Simulation summary

BaNiO3 (P63mc), Cu substituting for Ni (Cu_Ni), 1/6 substitution by PBEsol+DMFT -> largest lasting moment of a d shell in the paramagnet 0.489 μB, largest instantaneous moment of a d shell 1.190 μB
CaCr2Se4 (P2/m), Br substituting for Se (Br_Se) (4-fold site), 1/16 substitution by PBEsol+DMFT -> largest lasting moment of a d shell in the paramagnet 4.004 μB, largest instantaneous moment of a d shell 4.103 μB
Mn3Si (Pmmn), (001) surface, 4.2 Å slab by PBEsol+DMFT (remark: doubtful: the cells may differ in a second way, such as a distortion that only some of them made, so their differences needn't come from the stated change) -> largest lasting moment of a d shell in the paramagnet 2.702 μB, largest instantaneous moment of a d shell 3.107 μB
ordered TiMnRhGa0.5Al0.5 (P-4m2) by PBEsol+DMFT -> largest lasting moment of a d shell in the paramagnet 1.481 μB, largest instantaneous moment of a d shell 2.323 μB
As2MnSc3Zr3 (P31m), neutral native Zr interstitial (Zr_i), supercell size: 27 atoms by PBEsol+DMFT -> largest lasting moment of a d shell in the paramagnet 0.434 μB, largest instantaneous moment of a d shell 2.056 μB
NiSe2 (P-3m1) by PBEsol+DMFT -> largest lasting moment of a d shell in the paramagnet 0.077 μB, largest instantaneous moment of a d shell 1.082 μB, mass enhancement of the quasiparticles 1.149
CFe3Mg (R-3m), O substituting for C (O_C), 1/7 substitution by PBEsol+DMFT -> largest lasting moment of a d shell in the paramagnet 1.214 μB, largest instantaneous moment of a d shell 2.044 μB
YMn2O6 (P-31m), Cd substituting for Mn, 1 in 6 by PBEsol+DMFT -> largest lasting moment of a d shell in the paramagnet 2.654 μB, largest instantaneous moment of a d shell 2.953 μB